DFT (r2SCAN) gives CuOsO3 (C2/m) a net magnetization of 0.00 Bohr magnetons per atom.